HSE06+D3(BJ) run on HfZrTi2S4Se4 (C2/m), under 2 GPa pressure finished: cell volume per atom = 20.0 Å³/atom
GGA-PBEsol run on CdZn2Te3 (P3m1) finished: cell volume per atom = 30.0 Å³/atom